Computed values

1. LiHSO4 (010) surface in P21/c, terminated by Li (out of LiO), with O (out of LiO) and O beneath: r²SCAN+rVV10 occupied surface-state energy relative to the VBM 0.16 eV, tensile surface stress τ averaged over in-plane directions 0.1 N/m
2. Ba2ZnSe3 (100) surface in Pnma, terminated by half a plane of Ba, with Se beneath: r²SCAN+rVV10 occupied surface-state energy relative to the VBM 0.13 eV, tensile surface stress τ averaged over in-plane directions 0.2 N/m
3. Y4N2Te3 (100) surface in P21/c, Te-terminated, with Te and Y beneath: r²SCAN+rVV10 occupied surface-state energy relative to the VBM 0.16 eV, tensile surface stress τ averaged over in-plane directions 1.1 N/m
4. SrYSi4N7 (11-20) surface in P63mc, terminated by N (out of SiN2), with SiN (out of SiN2) and SrYSi2N3 beneath: DFT (r2SCAN) occupied surface-state energy relative to the VBM 0.27 eV, energy of the lowest unoccupied surface state below the CBM 0.27 eV, tensile surface stress τ averaged over in-plane directions 0.2 N/m
5. BaW2O6 (11-1) surface in C2/m, terminated by 2 O, with W beneath: r²SCAN+U occupied surface-state energy relative to the VBM 0.27 eV, tensile surface stress τ averaged over in-plane directions 1.0 N/m
6. AlV3O9 (001) surface in C2/c, terminated by half a plane of AlO, with O beneath: DFT (r2SCAN) occupied surface-state energy relative to the VBM 0.39 eV, tensile surface stress τ averaged over in-plane directions 0.4 N/m
7. Na4Fe2O5 in P21/c, (10-2) surface, ending in O over Na: r²SCAN+U occupied surface-state energy relative to the VBM 0.33 eV, energy of the lowest unoccupied surface state below the CBM 0.52 eV, tensile surface stress τ averaged over in-plane directions -0.2 N/m
8. Ba4CaS5 (10-14) surface in R-3m, terminated by half a plane of CaS, with Ba beneath: r²SCAN+rVV10 occupied surface-state energy relative to the VBM 0.37 eV, tensile surface stress τ averaged over in-plane directions -0.2 N/m
9. TaVO5 in P4/n, (100) surface, ending in O over O and TaVO: DFT (r2SCAN) occupied surface-state energy relative to the VBM 0.47 eV, tensile surface stress τ averaged over in-plane directions 0.9 N/m
10. Ca4GeN4 in P21/c, (10-1) surface, ending in Ge over N: DFT (r2SCAN) occupied surface-state energy relative to the VBM 0.14 eV, energy of the lowest unoccupied surface state below the CBM 0.13 eV, tensile surface stress τ averaged over in-plane directions -0.6 N/m
11. BaY2S4 in Pnma, (001) surface, ending in S over BaS: r²SCAN+rVV10 occupied surface-state energy relative to the VBM 0.14 eV, tensile surface stress τ averaged over in-plane directions 0.3 N/m
12. rhodonite (MnSiO3), (1-11) face, terminated by O (out of MnO2), with Mn (out of MnSiO2), O (out of MnO), Mn (out of MnO), SiO2 (out of MnSiO2), O, MnO (out of MnO2) and MnSiO beneath: r²SCAN+U occupied surface-state energy relative to the VBM 0.11 eV, tensile surface stress τ averaged over in-plane directions 0.3 N/m